AlB10Ta4 [P6/mmm, hexagonal], Ti_Ta (site 1 of 2), 6.25% Ti-doped | PBEsol | density of electronic states g(E) within roughly 0.4 eV on either side of the Fermi level: 0.250 states/eV per atom